DFT results

reduced-density amorphous InGaZnO4 (ρ = 5.24 g cm⁻³), O atom (neighbours Zn at 1.90 Å (which has 3 O), Ga at 1.96 Å (5 O), In at 2.23 Å (5 O), In at 2.49 Å (5 O); 3.26 Å from the defect) at an O vacancy (charge +2; the missing O was bonded to 1 Ga and 2 Zn; nearest metals Zn at 2.1 Å, Zn at 3.1 Å, Zn at 3.3 Å, Zn at 3.4 Å and In at 3.4 Å), spectrum broadened by 1 eV, photon energies calibrated using the experimental ZnO peak / r2SCAN with half a core hole (remark: not checked against measurements; a learned potential made the glass; includes a lasting rearrangement of the glass) / O K-edge absorption cross section at the 1st of 2 peaks 1.11 Mb / peak absorption cross section at the oxygen K edge (2nd peak out of 2) 0.73 Mb